According to r2SCAN+rVV10 with HSE06 band edges, a film of WSe2(0001) [P6_3/mmc] on GaAs(110) [F-43m] has a valence band offset ΔEv (positive if lower in the substrate) of 0.147 eV and a conduction band offset ΔEc (positive if lower in the substrate) of 0.257 eV.